monoclinic MgO6V2 [C2/m] / DFT-PBEsol / min. optical phonon freq. at Γ (imag. as negative): 91.17 cm-1
trigonal Be2HgMgTe4 [P3m1] / rMGGAC / reciprocal of the direction-averaged inverse hole effective mass: 0.385 m_e
monoclinic CdS2Sn [C2/m] / PET-OMat-S (machine-learned potential) / atomic volume: 23 Å^3/atom
Cu2ZnSiS4 [Pc], -2% uniaxial strain along [100] / PET-OMat-S (machine-learned potential) / strain-induced change in total energy: 3.257 meV atom⁻¹ / axial stress under uniaxial loading (tensile positive): -2.827 GPa
orthorhombic C3HfTaW [Imm2] / MS-B86bl / electronic density of states near the Fermi level (within about 0.2 eV): 0.325 states/eV per atom
triclinic Ag2BGaSSe3 [P1] / PET-OMat-S (machine-learned potential) / compression modulus: 58 GPa
BeZnSeTe [Pmm2], +3.6% uniaxial strain along [001], other dimensions held / DFT-PBEsol / strain-induced change in total energy: 7.973 meV atom⁻¹ / axial stress under uniaxial loading (tensile positive): 3.251 GPa
cubic IrSbTe [P213] / DFT-HSE06 / calculated band-gap energy: 1.3 eV
K2SrCdCl6 [Fm-3m] / AK13 / effective mass of electrons: 0.74 m_e
monoclinic Br3Cl3Rb2V2 [Pm] / mTASK (remark: not the ground state) / largest atomic spin magnetic moment: 2.818 μB
tetragonal Ba2BiBrCa2Te2 [I4/mmm] / AM05 / reciprocal of the direction-averaged inverse hole effective mass: 0.288 m_e
monoclinic AlLiO8Se2 [C2/m] / DFT-PBEsol / compression modulus: 40 GPa
orthorhombic HfLa2Y [Pmmm] / AM05 / atomic volume: 30 Å^3/atom
rhombohedral Cd3Mg2S3Se2 [R3m] / DFT-HSE06 / calculated E_g^dir: 2.560 eV
cubic Al2Li [Fm-3m] / DFT-r2SCAN / density: 1.928 g cm⁻³ / average nearest-neighbor distance ⟨d_NN⟩: 2.573 angstrom / a-axis length: 5.942 angstrom / average Li-site bond length (8 nearest neighbors): 2.573 angstrom
trigonal Lu2O2Te [P-3m1], -0.5% equibiaxial strain in (10-10) / r2SCAN+D4 / atomic volume: 18 Å^3/atom